- Ag2Al2STeSe2 (C2): DFT-PBEsol mh* (harmonic average over directions) 0.315 m₀, GH 18.71 GPa, VRH Young's modulus 50.81 GPa, ω_max(Γ) of the simulation cell 404.9 cm^-1, alloy formation enthalpy from the C2 parent compounds Ag2Al2STe3 and Ag2Al2SSe3 5.314 meV/atom, Voigt-Reuss-Hill Poisson ratio ν_VRH 0.358
- YSbO3 (R3m): DFT-r2SCAN (remark: doubtful) mh* (harmonic average over directions) 2.158 m₀
- Rb2NaRhI2Br4 (C2/m): DFT (LDA) (remark: doubtful) mh* (harmonic average over directions) 2.584 m₀
- LiLa2CuO2Te2 (P-4m2): r2SCAN+D4 mh* (harmonic average over directions) 0.522 m₀
- AgAlGeSe3S (P1): WC (remark: doubtful) mh* (harmonic average over directions) 0.325 m₀
- InGaS2Te (Cc): r2SCAN+D3(BJ) (remark: doubtful) mh* (harmonic average over directions) 1.913 m₀
- SnGe3O6 (R3): rVV10 mh* (harmonic average over directions) 1.405 m₀, GH 23.18 GPa, VRH Young's modulus 59.55 GPa, ω_max(Γ) of the simulation cell 601.7 cm^-1, alloy formation enthalpy from the R-3 parent compounds Sn2O3 and Ge2O3 48.04 meV/atom, Voigt-Reuss-Hill Poisson ratio ν_VRH 0.285
- SrLa2TiO6 (R-3): PBEsol+U mh* (harmonic average over directions) 1.527 m₀
- Al5N2P3 (R3m): mTASK mh* (harmonic average over directions) 0.484 m₀
- Cd2BeZnS3Se (Pm): DFT-PBEsol mh* (harmonic average over directions) 0.355 m₀, GH 26.09 GPa, VRH Young's modulus 69.43 GPa, ω_max(Γ) of the simulation cell 494.6 cm^-1, alloy formation enthalpy from the Amm2 parent compounds Cd2Zn2S3Se and Cd2Be2S3Se 11.90 meV/atom, Voigt-Reuss-Hill Poisson ratio ν_VRH 0.331
- CsSrSb (P4/nmm): DFT-PBEsol (remark: doubtful) mh* (harmonic average over directions) 0.946 m₀
- CsAuZnTe2 (Cmme): DFT-r2SCAN mh* (harmonic average over directions) 0.568 m₀
- Ca3SrTa2O9 (P6_3/m): r2SCAN+D3(BJ) mh* (harmonic average over directions) 2.737 m₀, ω_max(Γ) of the simulation cell 820.7 cm^-1
- Rb2NaTiOF5 (I4mm): DFT-PBEsol (remark: doubtful) mh* (harmonic average over directions) 3.998 m₀
- TiSi4C5 (P3m1): optB88-vdW mh* (harmonic average over directions) 0.754 m₀
- Rb2PoCl6 (Fm-3m): DFT-PBEsol mh* (harmonic average over directions) 2.030 m₀, GH 6.47 GPa, VRH Young's modulus 16.55 GPa, C11 19.48 GPa, C12 9.03 GPa
- Lu2Sc2S4Br3Cl (Fmm2): rVV10 mh* (harmonic average over directions) 0.603 m₀, GH 19.81 GPa, VRH Young's modulus 48.63 GPa, ω_max(Γ) of the simulation cell 343.7 cm^-1, alloy formation enthalpy from the Pmm2 parent compounds LuScS2Br2 and LuScS2Cl2 3.016 meV/atom, Voigt-Reuss-Hill Poisson ratio ν_VRH 0.228
- Mg5ZnS2Se2Te2 (P1): rMS-RPBEl mh* (harmonic average over directions) 0.697 m₀
- CdMg2STe2 (C222): DFT-r2SCAN mh* (harmonic average over directions) 0.484 m₀
- CaMgPH (R-3m): DFT-r2SCAN mh* (harmonic average over directions) 0.429 m₀
- Tl3VSe3S (R3m): DFT-PBEsol mh* (harmonic average over directions) 0.709 m₀, GH 8.47 GPa, VRH Young's modulus 23.03 GPa, ω_max(Γ) of the simulation cell 465.3 cm^-1, alloy formation enthalpy from the I-43m parent compounds Tl3VS4 and Tl3VSe4 -1.388 meV/atom, Voigt-Reuss-Hill Poisson ratio ν_VRH 0.360
- Ge2PN3 (P21): DFT-PBEsol mh* (harmonic average over directions) 0.568 m₀
- Ga3Al3B2P8 (R3m): PBEsol+D3(BJ) mh* (harmonic average over directions) 0.328 m₀
- Cd2HgZn2S5 (R3m): GAM mh* (harmonic average over directions) 0.464 m₀
- RbIBr (C2/m): DFT-r2SCAN (remark: doubtful) mh* (harmonic average over directions) 2.635 m₀
- RbMgCsF4 (I4mm): DFT (LDA) mh* (harmonic average over directions) 1.980 m₀
- KRbLi2Cd2O4 (Cm): DFT-PBEsol mh* (harmonic average over directions) 0.928 m₀, GH 31.07 GPa, VRH Young's modulus 79.97 GPa, ω_max(Γ) of the simulation cell 498.4 cm^-1, alloy formation enthalpy from the P3m1 parent compounds RbLiCdO2 and KLiCdO2 3.762 meV/atom, Voigt-Reuss-Hill Poisson ratio ν_VRH 0.287
- LaInSeS (Pm): r2SCAN+D3(BJ) mh* (harmonic average over directions) 0.431 m₀
- SrAg2SiS3Se (P1): optPBE-vdW mh* (harmonic average over directions) 0.418 m₀
- Cs2Sn2Cl5I (Amm2): mBEEF mh* (harmonic average over directions) 0.178 m₀
- SrCaAsI (R3m): LMBJ mh* (harmonic average over directions) 0.880 m₀
- strontium chromate (I4_1/amd): mBEEF (remark: doubtful) mh* (harmonic average over directions) 5.336 m₀